Simulation summary

Q: What does PBEsol give for Cs2Rb2Ag3AuS2Se2 (P1) (remark: doubtful: it relaxed to a cell whose proportions differ from the given one's by over 8%)?
A: The volume is 36 Å3/atom.

Q: What does PBEsol give for HfV8W3 (P3m1)?
A: The volume is 14 Å3/atom.

Q: What does PET-OMat-S (machine-learned potential) give for TaMn5 (Cmmm)?
A: The volume is 12 Å3/atom.

Q: What does r2SCAN+SOC give for Ti<sub>4</sub>PtZn (P4/mmm, tetragonal)?
A: The volume is 16 Å3/atom.